DFT results

Q: What does rev-vdW-DF2 give for AlH(CH$_{3}$)$_{2}$F adsorbed on the Al/Ru termination of RuAl(110)?
A: The smallest bond length between Al of the adsorbate and Ru of the surface is 2.52 Å, the d$_{min}$(Al_ads-Al_surf) is 2.77 Å, the smallest bond length between C of the adsorbate and Ru of the surface is 2.34 Å, the smallest bond length between F of the adsorbate and Al of the surface is 2.12 Å, the smallest bond length between H of the adsorbate and Ru of the surface is 1.81 Å and the smallest bond length between H of the adsorbate and Al of the surface is 1.85 Å.